DFT results

compound & symmetry & case & functional & electronic DOS in a window of about ±0.2 eV centered on the Fermi energy [states/eV per atom] \\
\hline
KAgF5 & C2/m & (100) surface, 4.2 Å film & r2SCAN+D3(BJ) & 0.068 \\